compound & case & method & remark & result \\
\hline
low-cristobalite SiO$_{2}$(101) with 4.9 single silanol groups per square nanometre & reaction O-AlMe(OiPr)* + H2O → O-Al(OH)(OiPr)* + CH4 (co-reactant's ligand exchange; following O-H* + AlMe2(OiPr) → O-AlMe(OiPr)* + CH4; the grafted Al is bonded to one O and one OH of the surface), surface supercell of 1.63 nm² & ωB97M-V//r2SCAN+rVV10 & r2SCAN+rVV10 missed its lab check on barriers; a lower path may exist & E$_{a}$ from the adsorbed state 1.29 eV; relative energy of the transition state (zero = separated reactants) 0.48 eV; reverse activation energy from the adsorbed products 2.08 eV \\
the gas-phase reaction C2H4 → CH2CH + H & - & a collision-limit estimate on PBE0-D3(BJ) with Lindemann falloff & not checked against measurements & log10 of the upper-bound first-order rate constant (s⁻¹) at 300 °C under 100 Pa of N$_{2}$ -25.5 \\
reaction Ni(tmeda)* → Ni(CH3N(CH2)CH2CH2N(CH3)CH3)* + H* on NiAl(110) & tmeda: tetramethylethylenediamine & non-spin-polarized r2SCAN+rVV10//rev-vdW-DF2 & the same calculation in rev-vdW-DF2 missed its lab check; these minima needn't be the lowest & forward reaction barrier relative to the local minimum directly before the TS 0.904 eV; transition-state energy relative to the local minimum just after it on the reaction path 0.186 eV \\
In-Ga-Zn oxide (amorphous, 3:1:2 metal atomic ratio) & O atom (bonded to 3 In and 1 Zn at 1.98 to 2.17 Å), pristine, quenched model 6 & LAK on r2SCAN geometries & such values missed their lab check; a learned potential made the glass & ¹⁷O quadrupole coupling constant (C_Q) 1.01 MHz \\
the gas-phase dissociative electron attachment e⁻ + Pd(allyl)(OH) → Pd(allyl)⁻ (rearranged) + OH & - & B2GP-PLYP-D3(BJ)//ωB97X-D3(BJ) & not checked against measurements & thermodynamic threshold energy at 0 K 2.46 eV \\
excess hydrogen atom in a-Ti$_{60}$Ni$_{40}$ & mean of per-cell values, not corrected for tunneling & RPBE + harmonic transition-state theory on rescaled r2SCAN geometries and vibrations & the same calculation in r2SCAN missed its lab check on diffusion barriers; for H in metallic glasses such barriers are mostly above the measured ones; a learned potential made the glass; may be off by several orders of magnitude & base-10 logarithm of the diffusivity in m²/s at 25 °C -16.2; base-10 logarithm of the diffusivity in m²/s at 100 °C -14.3; base-10 logarithm of the diffusivity in m²/s at 400 °C -10.7 \\
SiH$_{3}$(NiPr$_{2}$) on TiN(111) with θ(O) = 1 ML in the next N lattice positions and θ(H) = 1/3 ML on top of the O & associative (non-dissociative) adsorption at 1.08 nm⁻² & r2SCAN+rVV10 & an idealized termination & surface deformation energy 0.10 eV; adsorbate distortion energy 0.21 eV; adsorbate-surface interaction energy E$_{int}$ at the adsorbed geometry -1.26 eV; nonlocal correlation contribution to the adsorption energy (dispersion) -0.59 eV \\
amorphous indium zinc oxide with an atomic In:Zn ratio of 2:1 & In atom (bonded to 6 O; 2.66 Å from the defect) at interstitial H (charge +1; as a hydroxyl; nearest metals In at 2.4 Å, In at 2.7 Å, In at 2.8 Å, In at 2.9 Å and In at 3.3 Å) & HSE06 on r2SCAN geometries & such values missed their lab check, which had only other elements; a learned potential made the glass; the sign means little, as η is near 1 & C_Q(¹¹⁵In) 199 MHz \\